At the DFT-HSE06 level, S3Te5Ti2W2 in P3m1 (remark: doubtful: it includes the strain energy of another functional's geometry) shows a formation energy from the elements of -0.61 eV atom⁻¹.

At the PBEsol+D3(BJ) level, Au2InPu2 in P4/mbm (remark: not the ground state) shows a formation energy from the elements of -0.26 eV atom⁻¹.

According to r²SCAN+D3(BJ), Cl5Cs2In in P4/mmm (remark: doubtful: it includes the strain energy of another functional's geometry) has a formation energy from the elements of -1.96 eV atom⁻¹.

At the vdW-DF3-opt2 level, BeCd2S2Se in I4mm (remark: doubtful: it includes the strain energy of another functional's geometry) shows a formation energy from the elements of -0.43 eV atom⁻¹.

At the N12 level, Sb4Te3 in R-3m shows a formation energy from the elements of -0.08 eV atom⁻¹.

At the DFT-r2SCAN level, Al7N3P3As in Imm2 shows a formation energy from the elements of -0.85 eV atom⁻¹.

At the SevenNet-l3i5 (machine-learned potential) level, Ge5NiRu4 in C2/m shows a formation energy from the elements of -0.20 eV atom⁻¹.

At the optPBE-vdW level, CdPbSeTe in P2/m (remark: doubtful: it includes the strain energy of another functional's geometry) shows a formation energy from the elements of -0.42 eV atom⁻¹.

At the vdW-DF-C09 level, BaCuZn2 in Cmcm shows a formation energy from the elements of -0.14 eV atom⁻¹.

At the PET-OMat-S (machine-learned potential) level, Bi2Cs2SSc2 in I4/mmm (remark: doubtful: it includes the strain energy of another functional's geometry) shows a formation energy from the elements of -0.94 eV atom⁻¹.

According to MACE-MPA-0 (machine-learned potential), CoMo4Ni3Si4 in Pm has a formation energy from the elements of -0.52 eV atom⁻¹.

At the TM level, BiSbSn2Te5 in P1 (remark: doubtful: it includes the strain energy of another functional's geometry) shows a formation energy from the elements of -0.19 eV atom⁻¹.

At the vdW-DF-cx level, La2Pd5PtSi in Cm (remark: doubtful: it includes the strain energy of another functional's geometry) shows a formation energy from the elements of -0.90 eV atom⁻¹.

According to DFT-PBEsol, Ag2S8TiY2Zr in C2/m has a formation energy from the elements of -1.41 eV atom⁻¹.

At the vdW-DF-cx level, Ag3Ni in P4/mmm (remark: doubtful: it includes the strain energy of another functional's geometry) shows a formation energy from the elements of 0.16 eV atom⁻¹.

According to DFT-r2SCAN, C6H7FO3 in P1 (remark: doubtful: it includes the strain energy of another functional's geometry) has a formation energy from the elements of -0.40 eV atom⁻¹.

At the r²SCAN+D3(BJ) level, In2La2S5Se in Cm shows a formation energy from the elements of -1.54 eV atom⁻¹.

At the DFT-PBEsol level, Ti2MnIn in P4/mmm shows a formation energy from the elements of -0.28 eV atom⁻¹.

According to DFT-r2SCAN, Al2N2TaTi3 in P-3m1 (P-3m1 configuration, 0% heteroatomic pairs) has a formation energy from the elements of -1.18 eV atom⁻¹.

At the PET-OMat-S (machine-learned potential) level, Be2Cd3Se5 in Imm2 shows a formation energy from the elements of -0.64 eV atom⁻¹.

At the optB86b-vdW level, Lu2SeSi in R-3m (remark: doubtful: it includes the strain energy of another functional's geometry) shows a formation energy from the elements of -1.24 eV atom⁻¹.

At the PET-MAD-S 1.6 (machine-learned potential) level, AlGaMg4Pd2 in P-62m shows a formation energy from the elements of -0.50 eV atom⁻¹.

According to DFT-r2SCAN, Cd4HgSe2Te3 in R3m has a formation energy from the elements of -0.54 eV atom⁻¹.

According to OFR2, InPd2Te in P-6m2 has a formation energy from the elements of -0.45 eV atom⁻¹.